First-principles data

| formula | system | theory | remark | harmonic ΔG_ads at 200 °C, 10 Pa [eV] | harmonic ΔG_ads at 300 °C, 10 Pa [eV] | harmonic ΔG_ads at 400 °C, 10 Pa [eV] |
|---|---|---|---|---|---|---|
| CH3CH2I_ads on rhodium (111) | - | r2SCAN+rVV10//rev-vdW-DF2 | the same calculation in rev-vdW-DF2 missed its lab check on binding energies; the slab's lower magnetic state isn't used | -0.35 | -0.11 | 0.13 |
| cymene adsorbed on Ru(10-11) | cymene: p-cymene | rev-vdW-DF2 | this method missed its lab check on binding energies | -1.55 | -1.24 | -0.93 |
| SiI2 adsorbed on the Co/Si-terminated CoSi2(110) surface | - | r2SCAN+rVV10//rev-vdW-DF2 | the same calculation in rev-vdW-DF2 missed its lab check on binding energies; an adsorbate has partly split | -1.64 | -1.38 | -1.11 |
| Al(acac)(CH3)2 adsorbed on Mo(111) | acac: acetylacetonate | RPBE//rev-vdW-DF2 | the same calculation in rev-vdW-DF2 missed its lab check on binding energies | 0.60 | 0.92 | 1.25 |
| SiI2 on Si-terminated tetragonal MoSi2(112) | - | r2SCAN+rVV10//rev-vdW-DF2 | the same calculation in rev-vdW-DF2 missed its lab check on binding energies; a pose with a barely broken bond is lower; some starts fell apart, so it may be short-lived | -1.33 | -1.06 | -0.79 |
| cyclo[CH2CH2CH2CHCH] adsorbed on Si-terminated C49-TiSi2(021) (axes a < c < b) | - | optB88-vdW//rev-vdW-DF2 | the same calculation in rev-vdW-DF2 missed its lab check on binding energies | 0.13 | 0.41 | 0.69 |
| cyclo[C(CH2CH3)CH2CH2CH2CH]* on Al-terminated RuAl(100) | - | r2SCAN+rVV10//rev-vdW-DF2 | the same calculation in rev-vdW-DF2 missed its lab check on binding energies | 0.54 | 0.82 | 1.11 |
| CH2CHCHCCH2 on a NiSi(010) surface terminated by both Ni and Si atoms (indexed with b < a < c) | - | rev-vdW-DF2 | this method missed its lab check on binding energies | -1.81 | -1.49 | -1.17 |